triclinic tungsten trioxide by G0W0@r²SCAN => theoretical Eg^QP (G₀W₀) 3.35 eV; vs experiment: band gap = 2.6 eV (δ (triclinic), before transition to ε phase near -40 C)